With r²SCAN, we obtain for a Si dangling bond (backed by two Si and one Ge, a model of the Pb1 centre) with added O near the interface of SiO₂/Si₀.₇₅Ge₀.₂₅(001) strained to Si (distance from interface 1 into the Si₀.₇₅Ge₀.₂₅: 1.0 Å) (remark: one site in one model; a lower structure may be missing; the passivant also bonds to other atoms; its rebonding leaves an atom further out short of a bond; its depth differs with its charge; the same calculation in HSE06 missed its lab check) a transition level above valence band of Si0.75Ge0.25 (0/-1) of 0.45 eV.